First-principles data

r²SCAN run on Ga7AlAs8 (F-43m), neutral Al vacancy, Al-rich finished: formation energy before geometry optimization = 4.47 eV
r²SCAN run on CrVO4-type InPO4, neutral vacant indium site (VIn), In-rich conditions finished: formation energy before geometry optimization = 10.99 eV, change in net magnetic moment = 2.9 Bohr magnetons
r²SCAN run on hexagonal ScRuSi, neutral vacant silicon site (VSi), Wyckoff 2d, x = 1/3, y = 2/3, z = 0.5, silicon-rich growth finished: formation energy before geometry optimization = 3.37 eV
r²SCAN run on Gd2GeO5 (P21/c, monoclinic), neutral vacant gadolinium site (VGd), Wyckoff position 4e at (0.03, 0.13, 0.23), Gd-rich limit finished: formation energy before geometry optimization = 15.41 eV, change in net magnetic moment = 6 Bohr magnetons
r²SCAN run on FeGe2 (I4/mcm, tetragonal), neutral vacant iron site (VFe), Fe-rich conditions finished: formation energy before geometry optimization = 1.37 eV, change in net magnetic moment = 2.6 Bohr magnetons
r²SCAN run on ZrPt (Cmcm), neutral Zr vacancy, Zr-rich finished: formation energy before geometry optimization = 4.16 eV, change in net magnetic moment = 0.0 Bohr magnetons
r²SCAN run on Dy4PdGa12 (Im-3m, cubic), neutral vacant gallium site (VGa), Wyckoff position 12d at (0.25, 0, 0.5), in the Ga-rich limit finished: formation energy before geometry optimization = 1.18 eV, change in the non-4f part of the net moment = 0.0 Bohr magnetons
r²SCAN run on Fe2B7 (Pbam, orthorhombic), neutral vacant iron site (VFe), 4g position, fractional coordinates 0.11, 0.97, 0, Fe-rich chemical potential finished: formation energy before geometry optimization = 1.71 eV, change in net magnetic moment = 1.3 Bohr magnetons
r²SCAN run on InAl3P4 (P-43m, cubic), neutral vacant indium site (VIn), In-rich conditions finished: formation energy before geometry optimization = 4.72 eV, change in net magnetic moment = 3 Bohr magnetons
r²SCAN run on BaPdGe (P213, cubic), neutral vacant palladium site (VPd), Pd-rich conditions finished: formation energy before geometry optimization = 2.13 eV, change in net magnetic moment = 0.0 Bohr magnetons
r2SCAN+rVV10 run on InSbS (C2/m, monoclinic), neutral vacant sulfur site (VS), S-rich conditions finished: formation energy before geometry optimization = 3.03 eV, change in net magnetic moment = 0.0 Bohr magnetons
r²SCAN run on Mn3GaC (Pm-3m), neutral Ga vacancy, Ga-rich finished: formation energy before geometry optimization = 2.24 eV, change in net magnetic moment = 0.4 Bohr magnetons
r2SCAN+rVV10 run on AgGaTe2 (I-42d), neutral Te vacancy, Te-rich finished: formation energy before geometry optimization = 3.51 eV, change in net magnetic moment = 0.0 Bohr magnetons
r²SCAN run on Sr2CdZnO2Se2 (P3m1), neutral O vacancy, site 1c at 2/3 1/3 0.54, O-rich finished: formation energy before geometry optimization = 4.68 eV, change in net magnetic moment = 0.0 Bohr magnetons
r²SCAN run on Rh2Sn (Pnma, orthorhombic), neutral vacant rhodium site (VRh), 4c site (0.17, 0.25, 0.57), under Rh-rich conditions finished: formation energy before geometry optimization = 0.93 eV
r²SCAN run on brannerite-type CuV2O6 (C2/m, monoclinic), neutral vacant copper site (Va_{Cu}), Cu-rich conditions finished: formation energy before geometry optimization = 5.26 eV, change in net magnetic moment = 0.9 Bohr magnetons
r²SCAN run on BaAg5In (Pnma, orthorhombic), neutral vacant barium site (VBa), Ba-rich conditions finished: formation energy before geometry optimization = 3.17 eV, change in net magnetic moment = 0.0 Bohr magnetons
r²SCAN run on Y3Ag3Ga8 (Immm, orthorhombic), neutral vacant silver site (VAg), 4h position, fractional coordinates 0, 0.2, 0.5, under silver-rich conditions finished: formation energy before geometry optimization = 0.62 eV, change in net magnetic moment = 0.0 Bohr magnetons
r²SCAN run on tolovkite (IrSbS) (P213, cubic), neutral vacant sulfur site (VS), S-rich conditions finished: formation energy before geometry optimization = 4.08 eV, change in net magnetic moment = 0.0 Bohr magnetons
r²SCAN run on orthorhombic Ag2SO4, neutral vacant silver site (VAg), Ag-rich conditions finished: formation energy before geometry optimization = 1.09 eV
r²SCAN run on Rb2TiF6 (P63mc, hexagonal), neutral vacant fluorine site (VF), 6c site (0.48, 0.52, 0.96), under F-rich conditions finished: formation energy before geometry optimization = 6.04 eV, change in net magnetic moment = 1 Bohr magnetons
r2SCAN+rVV10 run on Bi2GeS4 (R-3m, rhombohedral), neutral vacant germanium site (VGe), Ge-rich conditions finished: formation energy before geometry optimization = 1.67 eV, change in net magnetic moment = 0.0 Bohr magnetons
r²SCAN run on D022 TaPd3 (I4/mmm, tetragonal), neutral vacant tantalum site (VTa), Ta-rich conditions finished: formation energy before geometry optimization = 2.79 eV, change in net magnetic moment = 0.0 Bohr magnetons
r2SCAN+rVV10 run on TlEuS2 (R-3m, rhombohedral), neutral vacant europium site (VEu), Eu-rich conditions finished: formation energy before geometry optimization = 8.54 eV, change in net magnetic moment = 6.3 Bohr magnetons